Calculated properties

According to Boltzmann equation in r2SCAN, with As's mass set to 31, AsGaMg₂N₄ [Pmn2₁] (temperature: 300, mass of: As, mass: 31.0) has a wave-like tunneling fraction of the lattice thermal conductivity at 300 K from the Boltzmann transport equation in r2SCAN with the mass of one element altered of 0.41 %, a four-phonon contribution to the total scattering rate of heat-carrying phonons at 300 K with one element's mass modified (BTE, r2SCAN) of 2.0 %, a phonon mean free path at 50% cumulative lattice thermal conductivity at 300 K (BTE, r2SCAN, one element's mass changed) of 232.9 nm, an a-axis lattice thermal conductivity κ_lat at 300 K with mass substitution on one element (r2SCAN, phonon BTE) of 56.23 W/m-K, a phonon thermal conductivity along the b axis at T = 300 K from r²SCAN Boltzmann transport calculations with the mass of one atomic species modified of 39.30 W/m-K and a lattice thermal conductivity along the c axis at 300 K (BTE, r2SCAN, one element's mass modified) of 56.76 W/m-K.